alpha-quartz SiO2 (P3221), nitrogen–magnesium complex (N(O)–Mg(Si)), charge +1, spin 1, about C1 symmetry, nucleus: O with 2 Si at 1.59 to 1.63 Å, 2.79 Å from the atom with the most spin by DFT-HSE06 → net p spin on the atom (in its PAW sphere) 0.018 electrons
corundum (Al2O3), oxygen–oxygen complex (O(i)–O(i)), charge +1, spin 1/2, about C1 symmetry, nucleus: O with 1 O at 1.33 Å and 1 Al at 1.77 Å, part of the defect and with the most spin by DFT-HSE06 → net p spin on the atom (in its PAW sphere) 0.487 electrons
monoclinic HfO2 (P21/c), fluorine–carbon complex (F(O)–C(O)), charge +2, spin 1/2, on the O site with 3 Hf at a mean 2.08 Å and the O site with 3 Hf at a mean 2.08 Å, about C1 symmetry, nucleus: O with 4 Hf at 2.12 to 2.25 Å, 3.19 Å from the atom with the most spin by DFT-HSE06 → net p spin on the atom (in its PAW sphere) 0.009 electrons
sinoite (Si2N2O), vacancy–vacancy complex (V(O)–V(O)), charge -1, spin 1/2, about Cs symmetry, nucleus: N with 3 Si at 1.72 to 1.76 Å, 1.76 Å from the atom with the most spin, mean of 2 alike by DFT-HSE06 → net p spin on the atom (in its PAW sphere) 0.005 electrons
beta-Si3N4, phosphorus–carbon complex (P(Si)–C(N)), charge +1, spin 1/2, on the N site with 3 Si at a mean 1.73 Å, about Cs symmetry, nucleus: N with 3 Si at 1.73 Å, 2.88 Å from the atom with the most spin, mean of 2 alike by DFT-HSE06 → net p spin on the atom (in its PAW sphere) 0.008 electrons
monoclinic ZrO2, substitutional tin on the zirconium site (Sn(Zr)), charge +1, spin 1/2, about C1 symmetry, nucleus: O with 2 Zr at 2.07 to 2.10 Å and 1 Sn at 2.11 Å, 2.71 Å from the atom with the most spin by DFT-HSE06 → net p spin on the atom (in its PAW sphere) 0.034 electrons